{"compound": "amorphous sp² network of BN", "system": "one NH3 molecule, lowest-energy interstitial site of one cell, centre 1.93 Å from the nearest pristine host atom, shortest contact with the host N···B 1.58 Å, static configuration", "method": "r²SCAN+rVV10", "remark": "the glass is a bond-switching model; bonds of the glass change; for the intact gas, which may also react with the glass", "Bader charge q_mol of the molecule [e]": -0.03, "bond length (maximum over the molecule's bonds) [Å]": 1.041, "greatest distance moved by any atom of the glass [Å]": 0.59, "deformation energy of the glass [eV]": 1.48}
{"compound": "NH2- and NH-covered beta-phase Si3N4(0001) (6.0 and 6.0 per nm², respectively)", "system": "O atom (in C5MoO5; bonded to C; 5.4 Å above the adsorbate-free surface's top heavy atom) of the adsorbed product of the step Mo(CO)6 → Mo(CO)5* + CO, θ = 0.67 nm⁻²", "method": "PBEsol ΔSCF on r²SCAN+rVV10 geometries", "remark": "not checked against measurements; the product may have lower forms", "core-level O 1s binding-energy shift (relative to O bonded to C in gaseous hexacarbonylmolybdenum) [eV]": -3.12}